Formula & Case & Method & Remark & C 1s core ionization energy (relative to the vacuum level of the surface with no adsorbate, calibrated using one experimental peak) [eV] \\
\hline
amorphous SiO2 with 4.1 OH per nm² & C atom (in a molecule with no bond to the surface; bonded to 3 H and Hf) of intact adsorbed Hf(MeCp)2Me(OMe), coverage 0.69 per nm² & r2SCAN ΔSCF on r2SCAN+rVV10 geometries & its lab check passed, but had no case like this; one small patch, and a learned potential made the glass; the surface is metastable, as it has a lower form & 288.55 \\